Computed values

Mg5GaSn in P4/mmm, Hg substituting for Ga, 1 in 8 | r2SCAN+SOC (remark: doubtful) | density of states N(E) averaged over approximately EF ± 0.4 eV: 0.250 states/eV per atom
TiCoGe2(100) slab in P4/nmm, 3.7 Å thick film | LDA (remark: doubtful: it includes the strain energy of another functional's geometry) | surface energy γ: 1.61 J/m2